Computed values

The band of the Zn-O stretch of O bonded to Hf and Zn (one mode per cell) at the reacting site after the step Zn-O-H* + Hf(NMe2)4 → Zn-O-Hf(NMe2)3* + HNMe2 (earlier: ZnMe2 binds at O-H and loses Me as CH4, then H2O replaces the grafted group's Me with OH, releasing CH4) on hydroxylated α-cristobalite SiO$_{2}$(101) (single silanols, 4.9 OH/nm²) (1.6 nm² cell) was studied in PBEsol (remark: not checked against measurements; the product may have lower forms), where its IR intensity per cell with the field normal to the surface equals 24 km/mol.